Simulation summary

Crystal & Symmetry & Case & Functional & Result \\
\hline
Al4 Ge1 Hf1 O10 & Amm2, #38 & - & r²SCAN & E$_f$ -3.04 eV per atom \\
A15 V$_3$Ir & - & +3.6% isotropic strain within the (111) plane & DFT-LDA & density of states N(E) averaged over approximately E$_F$ ± 0.2 eV 0.756 states/eV per atom \\